Calculated properties

interstitial H atom in the vicinity of the a-HfO2/a-InGaZnO4 interface, 1.0 Å into the amorphous InGaZnO4 from interface 1, bonded to 1 O at charge +1, bonded to 1 In + 1 Zn at charge -1, Fermi level at the VBM of amorphous InGaZnO4, against H2 molecules; r²SCAN (remark: one site in one model; not checked against measurements); formation energy for a defect charge of +1: -2.29 eV; formation energy for a defect charge of -1: 2.94 eV
a shorted capacitor of polar (Pca21) HfO2 (001) between Co-ended CoSi2(001) electrodes, 8 cation planes thick, fluorite-type CoSi2 strained to fit the film, abrupt single-domain model, polarization counted from cubic fluorite; RPBE on r2SCAN+rVV10 geometries (remark: not checked against measurements; the electrode is strained by up to 5.6%); Ez in the film (+z along the out-of-plane polarization): 6.6 MV/cm
adsorbate-free wurtzite ZnO(10-10), reaction Zn* + Hhfac(g) → Zn(hfac)* + H* (on O) at a top Zn atom (originally bonded to 3 O), 1.34 nm² cell; r2SCAN+rVV10 (remark: not checked against measurements); energy of reaction for ligand uptake: -2.63 eV
a-Si3N4 with 4.3 NH2/nm² and 4.3 NH/nm², etch step (*N)2SiF2 + H2O(g) → (*N)SiF2(OH) + *NH (H2O breaking the Si-N back bond; once the site has reacted with 1 HF), at the Si that starts bonded to F at 1.59, F at 1.60, N at 1.72 and N at 1.73 Å, whose 1.72 Å bond breaks, 1.16 nm² cell; r2SCAN+rVV10 (remark: one patch of a glass that a learned potential made; one site of one small amorphous model; the surface is metastable, as it has a lower form); slab valence band maximum (VBM) including surface states, relative to vacuum, before reaction: -5.00 eV; slab conduction band minimum (CBM) including surface states, relative to vacuum, before reaction: -1.09 eV
perovskite-type BaTiO3, (110) film at 0% biaxial strain, space group R3m; LDA (remark: not checked against measurements); strain energy with respect to the stress-free structure: -0.3 meV per formula unit; average in-plane normal stress (positive in tension): 0.1 GPa
L10 PtZn [P4/mmm, tetragonal], (001) top surface, current in that plane and perpendicular to [100], single crystal with fully diffuse surfaces; r2SCAN + a Boltzmann size-effect model (remark: not checked against measurements; its bulk resistivity comes from a calculation that missed its lab check); 295 K resistivity of a square nanowire, 5 nm × 5 nm cross-section: 35.5 μΩ·cm; 295 K resistivity of a square nanowire, 10 nm × 10 nm cross-section: 20.0 μΩ·cm; 295 K resistivity of a square nanowire, 20 nm × 20 nm cross-section: 11.9 μΩ·cm
monoclinic polymorph of ZrO2 (space group P21/c), clamped to the polar phase's (001) plane at -3% biaxial strain, in its own lowest orientation; r²SCAN (remark: not checked against measurements); mean static dielectric constant at fixed strain: 18.8; zero-frequency out-of-plane permittivity, strain-clamped, with the long axis along the film normal and an in-plane twofold axis: 16.0; direction-averaged optical permittivity: 4.89; smallest eigenvalue of the static εr tensor at zero strain change: 15.7; ε2^S (static, ε1^S ≤ ε2^S ≤ ε3^S, principal values): 19.8; largest principal static dielectric constant at fixed strain: 20.8
LuRh3B2 [P6/mmm]; PBEsol + Boltzmann transport (remark: the same calculation in r2SCAN missed its lab check; the mean free path is too short for Boltzmann transport to be reliable); ρa(295 K), phonon-limited: 80.0 μΩ·cm; c-axis phonon-limited resistivity at 295 K: 13.3 μΩ·cm; directionally averaged electron-phonon resistivity at 295 K: 29.9 μΩ·cm
displacement of H2O from [Fe(C3H4N2)(H2O)5]³⁺ by C3H4N2 to form [Fe(C3H4N2)2(H2O)4]³⁺ in aqueous solution, ligand, in any protonation state: pyrazole; PBE0-D3(BJ)/SMD//B3LYP-D4 with no outer waters (remark: the same calculation in ωB97M-V/SMD missed its lab check; the method's mean absolute error on like measurements is 8.8 log units); base-10 logarithm of the binding constant K at 25 °C: 3.8
uncovered (0001) face of cobalt, surface Co atom (bonded to 9 Co, and to C of the adsorbate; 0.1 Å above the adsorbate-free surface's top heavy atom; one of 6 alike) beside reacted AlMe3 (split into CH3Al (on Co) and 2 × CH3 (on Co)), coverage 1.19 per nm²; r2SCAN ΔSCF on r2SCAN+rVV10 geometries (remark: its lab check passed, but had no case like this; its calibration, in a metal, may not carry over; other products may be lower; about the mean of a spin-split line); Co 2p3/2 core-electron binding energy (CEBE) from EF on a scale anchored to one measured line: 778.37 eV
La_Zr–V_O pair at the 180° domain wall lying in the (010) plane of the polar o-phase (Pca2₁) of ZrO2, with the tetragonal pattern reversed and the polar layers in register, which is locally Pbca, charge +1, defect at (0, 0, 0) and (0.25, -0.25, 0.25) of the non-polar parent's cell, 3-fold O site, one defect per 54 Å² of wall, wall moving with oxygen crossing the cation plane; HSE06 on r2SCAN+rVV10 geometries (remark: not checked against measurements); clean-wall barrier for an equal wall area: 0.768 eV
zincblende AlN with 6.25% Ge and 2.08% charge-compensating vacancies on the cation sublattice, stress-free, one quasi-random Al44Ge3N48 cell; LDA (remark: not checked against measurements); energy relative to the wurtzite phase: 46.6 meV per formula unit
wurtzite GaN with In on 33.3% of the cation sites, (0001) film at +1% biaxial strain, one quasi-random Ga32In16N48 cell; r2SCAN+rVV10 (remark: not checked against measurements); thickness-mode electromechanical coupling coefficient kt²: 3.7 %
AlN(0001) with 3/4 ML NH2 and 1/4 ML NH3 on the top-layer Al atoms, reaction Ru(dmbd)(CO)3 → Ru(dmbd)(CO)2* + CO (Ru(dmbd)(CO)3 = tricarbonyl(2,3-dimethylbutadiene)ruthenium), 1.00 nm² cell, gas at 10 Pa; transition-state theory on optB88-vdW//r2SCAN+rVV10 (remark: not checked against measurements; the polar slab has an unscreened field); Arrhenius activation energy of the gaseous product's desorption step, 250 °C: 0.19 eV; log10 k in s⁻¹ for the product desorption step at 250 °C: 11.9
gaseous PtI4, name: platinum tetraiodide; ωB97M-V without VV10//ωB97X-D3(BJ); μ: 0.01 D
baddeleyite-type HfO2, boron interstitial (B_i), net spin 1 μB at charge +2 and 0 μB at charge +1, in a metastable form at charge +2; HSE06 (remark: one charge is never the lowest (negative U); such barriers missed their lab check, and real ones can be far lower); classical electron-capture energy barrier from the crossing of the configuration-coordinate curves, initial charge +2: 0.40 eV; Marcus barrier for electron capture in charge state +2: 0.30 eV
hydroxylated α-cristobalite SiO2(101) with 4.9 single silanols per nm², reaction O-AlEt2* → O-AlHEt* + CH2=CH2 (β-hydride elimination; following O-H* + AlEt3 → O-AlEt2* + C2H6; the grafted Al is bonded to one O and one OH of the surface), 1.63 nm² cell; transition-state theory on HSE06-D3(BJ)//r2SCAN+rVV10 (remark: not checked against measurements); base-10 logarithm of the barrier-crossing rate constant in s⁻¹ at 100 °C: -12.9; base-10 logarithm of the barrier-crossing rate constant in s⁻¹ at 200 °C: -7.4; base-10 logarithm of the barrier-crossing rate constant in s⁻¹ at 300 °C: -3.7; base-10 logarithm of the barrier-crossing rate constant in s⁻¹ at 400 °C: -1.2
amorphous In-Ga-Zn-O (In:Ga:Zn = 5:1:6), Ga atom (bonded to 4 O at 1.85 to 1.90 Å), defect-free, quenched sample 4; LAK on r2SCAN geometries (remark: such values missed their lab check; a learned potential made the glass); ⁷¹Ga quadrupolar coupling constant C_Q: 15.9 MHz
Cu3Al [Pmmn, orthorhombic], chlorine substituting for copper (Cl_Cu), the 2b Cu site, with the a axis shorter than b; LAK + defect scattering theory (remark: not checked against measurements); Tr(Δρ0)/(3c) (c → 0): 15.5 μΩ cm per at.%
one F atom replacing one O atom in amorphous In-Ga-Zn oxide (In:Ga:Zn atomic ratio 2:1:3), at an O site originally bonded to In at 2.15 Å, In at 2.18 Å, In at 2.22 Å, In at 2.28 Å, Fermi level at the conduction band minimum, against ½F2 and ½O2; HSE06 (relaxed in HSE06) (remark: a learned potential made the glass; not checked against measurements; one site in one model; includes a lasting rearrangement of the glass); energy of formation for charge state -1: 0.97 eV
reaction SiOC(CH3)(CHC(CH3)(O))* → acac* + Si* on Ni/Si-terminated NiSi(111), acac: acetylacetonate; RPBE//rev-vdW-DF2 (remark: the surface itself rearranges; the barrier may be too low, as DFT didn't follow the whole path); activation energy from the adsorbed reactant: 0.72 eV
pristine p(2×2)-reconstructed Si(100) with buckled dimers, Si atom (in Br3Si; bonded to 3 Br, and to Si of the surface) of reacted SiBr4 (split into Br3Si (on Si) and Br (on Si)), coverage 0.85 per nm²; HSE06 ΔSCF on r2SCAN+rVV10 geometries (remark: its lab check passed, but had no case like this; other products may be lower); Si 2p3/2 core ionization energy (relative to the vacuum level of the surface with no adsorbate, calibrated using one experimental peak): 107.19 eV; XPS chemical shift of Si 2p3/2 from the substrate component: 2.90 eV
the reaction Ru(C6H6)(chd)* → Ru(chd)* + C6H6* on Ru(0001) precovered with 5.0 O per nm², 1.59 nm² cell, chd: 1,3-cyclohexadiene; harmonic transition-state theory on rev-vdW-DF2 (remark: this method missed its lab check on clean surfaces' barriers; any barrier to entering the layer is left out; DFT didn't follow the whole path; the saddle is mainly another motion than the bond's breaking; may be too fast, as any rise to the separated fragments isn't counted); log10 of the probability of reaction per impinging gas molecule at 300 °C, provided the layer does not block it: -2.2
interstitial O in amorphous In-Zn oxide (In:Zn = 2:1), at a site where it rests at charge 0 as a peroxide ion, with O bonded to Zn at 2.02 Å, In at 2.31 Å, and O bonded to In at 2.12 Å, Zn at 2.15 Å, Zn at 2.16 Å; HSE06 (remark: a learned potential made the glass; not checked against measurements, and a related check on crystals missed; a single hole may be bound too weakly; one site in one model; a lower form of another sort isn't counted); correlation energy U: -1.07 eV
CH3OH adsorbed on the Mo/N-terminated (001) surface of β-Mo2N; rev-vdW-DF2; zero-point energy change on adsorption (ΔZPE): 0.05 eV; net adsorbate charge (Bader partitioning of the electron density): -0.03 e; ΔΦ upon adsorption (1 adsorbate per 1.08 nm²): -0.57 eV; highest harmonic vibrational frequency of the adsorbate: 3486 cm^-1
uncovered (111) face of rhodium, surface Rh atom (bonded to 9 Rh, and to N of the adsorbate; 0.1 Å above the adsorbate-free surface's top heavy atom; one of 2 alike) beside intact adsorbed NH2, coverage 1.01 per nm²; PBEsol ΔSCF on r2SCAN+rVV10 geometries; Rh 3d5/2 core-electron binding energy (CEBE) from EF on a scale anchored to one measured line: 307.12 eV; XPS chemical shift of Rh 3d5/2 from the substrate component: -0.10 eV
gas-phase ion-pair formation e⁻ + Ir(acac)(chd) → Ir(chd)⁺ + acac⁻ + e⁻, acac: acetylacetonato, chd: 1,3-cyclohexadiene; B2GP-PLYP-D3(BJ)//ωB97X-D3(BJ) (remark: not checked against measurements); thermochemical reaction threshold ΔE(0 K): 8.57 eV
the gas-phase reaction [ZnH2]2 → 2 ZnH2; a collision-limit estimate on ωB97M-V//PBE0-D3(BJ) (remark: not checked against measurements); upper bound on log10(k∞/s⁻¹) at 200 °C: 10.5; upper bound on log10(k∞/s⁻¹) at 300 °C: 11.3; upper bound on log10(k∞/s⁻¹) at 400 °C: 11.9
amorphous InGaZnO4, O atom (bonded to 1 In and 2 Ga; 3.66 Å from the defect) at an O vacancy (charge 0; the missing O was bonded to 1 In, 2 Ga and 1 Zn; nearest metals In at 1.6 Å, Zn at 2.0 Å, Ga at 2.3 Å, Ga at 2.5 Å and Ga at 2.8 Å); LAK on r2SCAN geometries (remark: such values missed their lab check; a learned potential made the glass); C_Q (e²qQ/h) of ¹⁷O: 4.58 MHz
gas-phase reaction SnCl3(NMe2) → SnCl3 + NMe2; ωB97M-V//PBE0-D3(BJ) (remark: not checked against measurements); BDE at 298 K: 243.0 kJ mol⁻¹; ΔG_rxn at 298 K and 1 bar: 188 kJ mol⁻¹; ΔG_rxn at 500 K and 1 bar: 149 kJ mol⁻¹; ΔG_rxn at 700 K and 1 bar: 112 kJ mol⁻¹
amorphous In-Ga-O with In:Ga = 2:1, O atom (bonded to 4 In; 3.99 Å from the defect) at interstitial H (charge -1; as a hydroxyl; nearest metals In at 2.5 Å, Ga at 2.5 Å, In at 2.6 Å, In at 2.6 Å and In at 2.9 Å); LAK on r2SCAN geometries (remark: such values missed their lab check; a learned potential made the glass; it may ionize in a larger cell; metals trap two of the electrons, and in HSE06 such forms are almost never as stable as charge +1; includes a lasting rearrangement of the glass); C_Q (e²qQ/h) of ¹⁷O: 1.40 MHz
gas-phase electron–CFClBr collision process yielding the CClBr⁺ fragment ion, a neutral F atom and 2 free electrons; ωB97M-V//ωB97X-D3(BJ) (remark: not checked against measurements); thermochemical reaction threshold ΔE(0 K): 13.17 eV